Calculated properties

At the r²SCAN level, Co at the Ir/β-Si3N4 coincidence phase boundary, (111) plane of Ir against (0001) plane of β-Si3N4 (A = 1.60 nm² per solute, coincidence lattice of 25:3 surface meshes, azimuthal rotation 30°, Si3N4 strained by 3.2% and 3.2%) (remark: not checked against measurements; an idealized interface, with no sites tried inside the Si3N4; the fracture surfaces are metastable; includes a transfer of charge that parted faces wouldn't have) shows a free-surface segregation energy, solute on the Si3N4 fracture surface, referenced to a substitutional site in bulk iridium (negative if bound) of 0.43 eV.

At the r²SCAN level, fcc Ir symmetric tilt Σ5 (310)/[001] GB with Ge solute (1 solute atom per 0.94 nm²) (remark: not checked against measurements) shows a ΔE_seg,FS from substitutional bulk Ir, minimum-energy site on either fracture surface, negative if bound of -2.67 eV.

According to r²SCAN, Si impurity at the coincidence-matched Ir(111)/Ta(110) (bcc) heterointerface (areal solute density 1/0.77 nm⁻², commensurate 6:5 surface cells, θ = 19.5°, ε(Ta) = 0.8%, -1.3%) (remark: not checked against measurements; an idealized interface, with no sites tried inside the Ta; the conductor would break within itself first) has a free-surface segregation energy of a substitutional solute in iridium, segregated to the Ir fracture surface (negative if bound) of -0.93 eV.

According to r²SCAN, interfacial Mn in the Ir(111)/Ta-TaN(0001) coincidence interface (Ta-terminated TaN, WC structure type) (A = 1.02 nm² per solute, coincidence lattice of 16:13 surface meshes, azimuthal rotation 13.9°, TaN strained by 2.7% and 2.7%) (remark: not checked against measurements; an idealized interface, with no sites tried inside the TaN; the host has moments that may be an artifact; the conductor would break within itself first) has a free-surface segregation energy of a substitutional solute in iridium, segregated to the Ir fracture surface (negative if bound) of -0.27 eV.